Computed values

The (11-20) surface of HgZnTe2 [R3m] (8.9 Å film) was studied in RPBE, where its ionization energy equals 5.06 eV.
Within HSE06@PBE, an ultrathin sheet of monoclinic AlB3N2P2 [Cm] (2 layers) (remark: doubtful) is found to have an ionization energy of 5.96 eV.
Within DFT-PBEsol, the (110) surface of YAl2N3 [Cmc21] (10.0 Å film) is found to have an ionization energy of 3.80 eV.
An ultrathin sheet of tetragonal LiOH [P4/nmm] (2 layers) was studied in r2SCAN+D3(BJ), where its ionization energy equals 5.31 eV.
Within DFT-PBE, monoclinic CdSnO3(001) [C2/m] (14.4 Å film) is found to have an ionization energy of 7.13 eV.
Within DFT (LDA), the (010) surface of InAl3AsBi3 [Cm] (8.9 Å film) is found to have an ionization energy of 4.78 eV.
Within DFT-PBEsol, cubic RbF(001) [Fm-3m] (16.4 Å film) is found to have an ionization energy of 5.43 eV.
An ultrathin sheet of rhombohedral ordered InSe0.5S0.5 [R3m] (1 layer) was studied in HSE06@PBE (remark: doubtful), where its ionization energy equals 6.80 eV.
A sheet of α-SnO [P4/nmm] (2 layers) was studied in PBE+D3, where its ionization energy equals 4.51 eV. When SnO (P4/nmm) is measured, the ionisation energy is 4.65 eV (film, p-type, measured in air, photoelectron spectroscopy in air).
Within DFT (LDA), orthorhombic AlNbO4(010) [Pnc2] (9.2 Å film) is found to have an ionization energy of 7.48 eV.
The (11-20) surface of NiTeSe [P3m1] (3.7 Å film) was studied in r2SCAN+rVV10, where its ionization energy equals 4.46 eV.
Within r2SCAN+rVV10, a sheet of InSe [R3m] (2 layers) is found to have an ionization energy of 5.93 eV.
monoclinic Y3AlO6(010) [Cm] (3.5 Å film) was studied in revPBE, where its ionization energy equals 4.90 eV.
rhombohedral Ba2OS(11-20) [R-3m] (6.2 Å film) was studied in optB86b-vdW, where its ionization energy equals 3.75 eV.
Within DFT-PBEsol, the (010) surface of SnGeSi4 [Imm2] (6.0 Å film, hydrogen-capped) is found to have an ionization energy of 4.17 eV.
The (11-20) surface of CdMnTe2 [R3m] (4.6 Å film) was studied in DFT-PBE (remark: not the ground state), where its ionization energy equals 4.78 eV.
Within DFT-PBEsol, an ultrathin sheet of W2Mo2Se6TeS (remark: doubtful) is found to have an ionization energy of 5.25 eV.
Within vdW-DF-C09, the (0001) surface of hexagonal diamond Sn [P63/mmc] (3.8 Å film, hydrogen-capped) is found to have an ionization energy of 4.94 eV.
Within PBEsol+D3, an ultrathin sheet of SiP is found to have an ionization energy of 5.79 eV.
An ultrathin sheet of Sb2SeTe2 was studied in DFT-PBEsol (remark: doubtful), where its ionization energy equals 5.48 eV.
monoclinic ordered Ge0.5Si0.5O2(001) [P2_1] (21.1 Å film) was studied in vdW-DF-C09, where its ionization energy equals 7.97 eV.
beta-Si3N4(0001) (7.3 Å film) was studied in DFT-PBEsol, where its ionization energy equals 5.82 eV.
Within DFT-r2SCAN, trigonal SnSi2(11-20) [P-3m1] (4.1 Å film, hydrogen-capped) is found to have an ionization energy of 5.25 eV.
Within DFT (LDA), rhombohedral BAlAsBi(11-20) [R3m] (5.9 Å film) is found to have an ionization energy of 4.62 eV.